Computed values

crystal  system  functional  remark  result
NF₃ adsorbed on an α-cristobalite SiO₂(101) slab carrying 4.9 Si-CH₃ per nm²  intact molecule, surface coverage 0.61 nm^-2  HSE06-D3//r²SCAN+rVV10  not checked against measurements; at best metastable, as a reacted form is lower in r2SCAN+rVV10  adsorption energy (negative if bound) -0.11 eV
N₂ adsorbed on H-terminated Si(110), with one H on each top Si atom  intact molecule, surface coverage 0.80 nm^-2  r²SCAN+rVV10  not checked against measurements  adsorption energy (negative if bound) -0.08 eV
pyridine adsorbed on amorphous Al2O3 with 7.2 F per nm²  coverage 0.90 per nm², intact  RPBE-D3//r²SCAN+rVV10  not checked against measurements; one small patch, and a learned potential made the glass; the surface is metastable, as it has a lower form  adsorption energy (negative if bound) -1.91 eV
adsorbed Si₂Cl₆ on a bare β-Ga₂O₃ (010) surface  intact molecule, surface coverage 0.73 nm^-2  ωB97M-V//r²SCAN+rVV10  not checked against measurements; partly dissociated, with a bond stretched by over 18%; the surface is metastable, as it has a lower form; at best metastable, as a reacted form is lower in r2SCAN+rVV10  adsorption energy (negative if bound) -3.23 eV
H₂O adsorbed on the Ir (111) facet  -  optB88-vdW//rev-vdW-DF2  the same calculation in rev-vdW-DF2 missed its lab check  adsorption energy (negative if bound) -0.52 eV
CH₃ adsorbate on the clean (111) surface of copper  intact molecule, surface coverage 1.14 nm^-2  r²SCAN+rVV10  this method missed its lab check  adsorption energy (negative if bound) -1.68 eV
SiMe3(NEt2) adsorbed on amorphous HfO2 with 6.7 OH per nm²  intact molecule, surface coverage 0.84 nm^-2  RPBE-D3//r²SCAN+rVV10  not checked against measurements; one small patch, and a learned potential made the glass  adsorption energy (negative if bound) -1.14 eV
Al(CH₃)I₂ on the Al-terminated (110) surface of Al₃Ta  -  RPBE//rev-vdW-DF2  the same calculation in rev-vdW-DF2 missed its lab check  adsorption energy (negative if bound) -1.20 eV; formation energy (against Al(s), CH4(g), HI(g) and H2(g)) -2.43 eV